Simulation summary

ordered ScIn₀.₅Ga₀.₅O₃ [Cm], fluorine substitutional on oxygen (next to 1 Ga), 1 of 18 replaced by PBE → ΔE_sub 0.43 eV
InGa2As2Sb [P3m1], (11-20) surface, 8.5 Å film by PBEsol → ionization potential (IP) 4.72 eV
beta-Sn₃N₄(0001) surface, 3.5 Å thick film by PBE → computed band gap 1.14 eV; vs observed: bulk Sn3N4 (γ, spinel, Fd-3m): band gap = 1.6 eV (direct, approximate)
hexagonal La₂O₃(0001) surface, 12.1 Å thick film by r²SCAN → ionization potential (IP) 5.74 eV